Computed values

crystal & space group & case & theory & result \\
\hline
SiC (carborundum) & P3m1, trigonal & shear strain of +3.38% between the [0001] and [1$\bar{1}$00] directions & PBEsol & average nearest-neighbor distance 1.877 Å; shortest Si–neighbor distance in the first coordination shell 1.875 Å; longest center-to-vertex distance in the Si coordination polyhedron 1.899 Å \\
AlPS2Te2 & C2 & +3% biaxial strain in the (001) plane, other dimensions held & PBE+D3(BJ) & average nearest-neighbor distance 2.251 Å; shortest Te–neighbor distance in the first coordination shell 2.473 Å; longest center-to-vertex distance in the Te coordination polyhedron 2.619 Å \\
HfZrO$_{4}$ (hafnium zirconate) & P2$_{1}$/m, monoclinic & +1.6% biaxial strain in (001), no Poisson relaxation & PBEsol & average nearest-neighbor distance 2.063 Å; shortest Zr–neighbor distance in the first coordination shell 2.064 Å; longest center-to-vertex distance in the Zr coordination polyhedron 2.085 Å \\
Hf2ZrRuN4 & Pmmm & +1.6% biaxial strain in the (001) plane, other dimensions held & r2SCAN & average nearest-neighbor distance 2.235 Å; shortest Zr–neighbor distance in the first coordination shell 2.264 Å; longest center-to-vertex distance in the Zr coordination polyhedron 2.304 Å \\
PdPt$_{2}$Te$_{3}$ & Cmc2$_{1}$, orthorhombic & +2% biaxial strain in (001), no Poisson relaxation & PBE & average nearest-neighbor distance 2.826 Å; shortest Pd–neighbor distance in the first coordination shell 2.830 Å; longest center-to-vertex distance in the Pd coordination polyhedron 2.973 Å \\
NaTl-type LiGa & - & at the lattice parameters of LiAl & PBEsol & average nearest-neighbor distance 2.745 Å; mean distance between the gallium site and the 8 closest atoms 2.745 Å \\
TiCoSi & Pnma, orthorhombic & shear strain of +3.6% between the [100] and [010] directions & PBEsol & average nearest-neighbor distance 2.351 Å; shortest Co–neighbor distance in the first coordination shell 2.253 Å; longest center-to-vertex distance in the Co coordination polyhedron 2.321 Å \\
Ag$_{5}$CuSn$_{2}$ & Pm, monoclinic & +2.4% biaxial strain in (001), no Poisson relaxation & r2SCAN & average nearest-neighbor distance 2.918 Å; shortest Ag–neighbor distance in the first coordination shell 2.874 Å; longest center-to-vertex distance in the Ag coordination polyhedron 3.102 Å \\